Calculated properties

Zn2Si2AsP3 (space group C2)
functional: HSE06 with spin-orbit coupling
computed energy band gap: 1.88 eV

M-GdNbO4
functional: DFT-r2SCAN
volume: 12.7 Å3/atom

CrCl2F (space group Immm)
functional: r²SCAN+U+rVV10
volume: 18.8 Å3/atom

La27MnIr17 (space group P1)
functional: DFT-r2SCAN
remark: the magnetic order is undecided
total magnetic moment per atom: 0.04 μ_B/atom

Pr3Si2 (space group P4/mbm), (110) surface
functional: DFT-r2SCAN
surface energy σ: 1.06 J/m²

CdZn2Te2Se (space group Cmc21)
functional: r²SCAN+rVV10
volume: 28.1 Å3/atom

In2Ge2O7 (space group Fd-3m), ion: Cu, by: interstitial, directions: 1
functional: a search for hops corrected in HSE06 (with a learned potential, which alone relaxed some or all structures)
remark: here with no correction for the supercell's size
HSE06 diffusion barrier for interstitial copper along the most favourable path: 1.476 eV

TaMnCo4 (space group F-43m), (111) surface
functional: DFT-r2SCAN
DFT-r2SCAN adsorption energy of atomic fluorine: -1.59 eV

Cu16Mg7FeO32 (space group P1)
functional: DFT-HSE06
remark: the magnetic order is undecided
maximum on-site magnetic moment: 3.75 Bohr magnetons
magnetization: 0.07 T

Mg2Cd2TeSe3 (space group C2), As on Se's site
functional: the study of a defect (r²SCAN+rVV10, along one configuration coordinate)
FWHM of the defect emission band at 300 K: 0.34 eV
total Huang-Rhys (HR) factor of the defect centre: 14.4

HfZr4N4 (space group C2/m)
functional: r²SCAN+rVV10
modulus of elasticity in shear: 118 GPa
modulus of elasticity: 301 GPa

Hf2ZrInN (space group Cmcm)
functional: DFT-r2SCAN
E_form: -1.01 eV atom⁻¹